First-principles data

HSE06 with spin–orbit coupling predicts that marcasite-type ruthenium diantimonide has a undoped Seebeck coefficient with scattering by density of states (300 K) of 537 μV/K, a undoped Seebeck coefficient with scattering by density of states (600 K) of 227 μV/K and a undoped Seebeck coefficient with scattering by density of states (900 K) of 100 μV/K. DFT (r2SCAN) gives Zn₂VIO₇ [Pc, No. 7] a largest shear thickness coupling k2 of 8.8 %, a largest clamped film e31f of 0.65 C/m² and a largest harvesting figure of 2.8 GPa. DFT (r2SCAN) predicts that GaAl3N4 [P-43m] has an elastic constant (C11) of 302 GPa, an elastic constant (C12) of 160 GPa and an elastic constant (C44) of 186 GPa. HSE06 with spin–orbit coupling predicts that conduction electrons in CaPd₃Ti₄O₁₂ [Im3̄, No. 204] has a Seebeck coefficient at 900 K (doping 1e+18 per cm³) of -827 μV/K, a Seebeck coefficient at 900 K (doping 1e+19 per cm³) of -629 μV/K, a Seebeck coefficient at 900 K (doping 1e+20 per cm³) of -431 μV/K and a Seebeck coefficient at 900 K (doping 1e+21 per cm³) of -236 μV/K. DFT (r2SCAN) predicts that Sc₄Zr₃O₁₂ (scandium zirconate) [P1, No. 1] has a nearest neighbours (Sc–O) of 2.05 Å and a nearest neighbours (Zr–O) of 2.05 Å. HSE06 with spin–orbit coupling gives ScSbS3 [P21/m] a undoped carriers of each sign (600 K) of 1.9e+14 per cm³ and a undoped carriers of each sign (900 K) of 2.5e+16 per cm³. DFT (r2SCAN) predicts that Ca₄GeP₄ [P4₂/nmc, No. 137] has a highest polar longitudinal frequency of 375 cm-1. r2SCAN+rVV10 gives Sr₂CaS₃ [Immm, No. 71] a rms displacement along one axis at 298 K (Sr) of 0.088 Å, a rms displacement along one axis at 298 K (Ca) of 0.095 Å and a rms displacement along one axis at 298 K (S) of 0.091 Å.